Simulation summary

Crystal & Symmetry & System & Method & Result \\
\hline
GeScGaTe$_4$ & I-4, no. 82 & - & MS1 & atomic volume 35.9 Å^3/atom \\
MgMn2F6 & R-3 & (0001) surface, 5.1 Å film & HSE12 & ionisation energy 8.43 eV \\